{"formula": "InGaZnO4 quenched into the amorphous state at 270 K ps⁻¹", "case": "O atom (bonded to 1 In, 1 Ga and 1 Zn; 3.80 Å from the defect) at an O vacancy holding one H (charge +1; as H on metal; the missing O was bonded to 2 In, 1 Ga and 1 Zn; nearest metals In at 2.0 Å, Zn at 2.2 Å, In at 2.8 Å, Ga at 3.3 Å and Ga at 3.5 Å)", "xc": "HSE06 on r²SCAN geometries", "remark": "such values missed their lab check; a learned potential made the glass; includes a lasting rearrangement of the glass", "¹⁷O C_Q [MHz]": 3.56}